r2SCAN meta-GGA predicts that Al on Y's site next to a vacancy of O in cubic Y2O3 (space group Ia-3) (charge +2, on the Y site with 6 O at 2.25 to 2.33 Å) (remark: such values missed their lab check, which had only other elements) has an initial-state chemical shift of the yttrium 3d binding energy for one atom 3.0 Å from the centre of the defect, referenced to the perfect lattice of 0.82 eV, an initial-state chemical shift of the yttrium 3d binding energy for one atom 3.4 Å from the centre of the defect, referenced to the perfect lattice of 0.71 eV, an initial-state chemical shift of the yttrium 3d binding energy for one atom 3.5 Å from the centre of the defect, referenced to the perfect lattice of 0.72 eV, an initial-state chemical shift of the yttrium 3d binding energy for one atom 3.7 Å from the centre of the defect, referenced to the perfect lattice of 0.81 eV, an initial-state chemical shift of the yttrium 3d binding energy for one atom 4.0 Å from the centre of the defect, referenced to the perfect lattice of 0.75 eV and an initial-state chemical shift of the yttrium 3d binding energy for one atom 4.1 Å from the centre of the defect, referenced to the perfect lattice of 0.74 eV.